Simulation summary

1. Sc₂GaAl₃N₆ [Cm, monoclinic]: PET-MAD-S 1.6 (machine-learned potential) shear sound speed (polycrystalline) 4.620 km/s, Debye temperature ΘD from the average sound velocity 673.1 K
2. Na₂TaNbO₆ [R3, rhombohedral]: SevenNet-0 (machine-learned potential) shear sound speed (polycrystalline) 3.038 km/s, Debye temperature ΘD from the average sound velocity 436.6 K
3. TaW [Pm3̄m, cubic]: GGA-PBE shear sound speed (polycrystalline) 2.052 km/s, Debye temperature ΘD from the average sound velocity 267.2 K
4. MgZn3Ge4O12 [C2]: MACE-MPA-0 (machine-learned potential) shear sound speed (polycrystalline) 2.708 km/s, Debye temperature ΘD from the average sound velocity 389.6 K
5. Hf₂TiSi₃C₆ [P31m, trigonal]: SevenNet-0 (machine-learned potential) shear sound speed (polycrystalline) 3.266 km/s, Debye temperature ΘD from the average sound velocity 471.4 K
6. Li₂Al₂Si₃GeO₁₂ [P1, triclinic]: rigid-ion Morse (force field) shear sound speed (polycrystalline) 4.284 km/s, Debye temperature ΘD from the average sound velocity 661.0 K
7. La₃Y₃TaNbO₁₄ [P1, triclinic]: SevenNet-0 (machine-learned potential) shear sound speed (polycrystalline) 3.237 km/s, Debye temperature ΘD from the average sound velocity 439.4 K
8. Hg₄TeSe₃ [P4̄3m, cubic]: SevenNet-l3i5 (machine-learned potential) shear sound speed (polycrystalline) 1.262 km/s, Debye temperature ΘD from the average sound velocity 132.8 K
9. W₃SiGe₅ [Fmm2, orthorhombic]: SevenNet-l3i5 (machine-learned potential) shear sound speed (polycrystalline) 2.707 km/s, Debye temperature ΘD from the average sound velocity 364.0 K
10. Ga₄As₃N [P4̄3m, cubic]: PET-MAD-S 1.6 (machine-learned potential) shear sound speed (polycrystalline) 2.863 km/s, Debye temperature ΘD from the average sound velocity 352.7 K
11. TlInTe5 [I-4]: MACE-MPA-0 (machine-learned potential) shear sound speed (polycrystalline) 1.105 km/s, Debye temperature ΘD from the average sound velocity 110.7 K
12. MnFeTa₂O₈ [Cm, monoclinic]: PET-OMat-S (machine-learned potential) shear sound speed (polycrystalline) 3.062 km/s, Debye temperature ΘD from the average sound velocity 432.7 K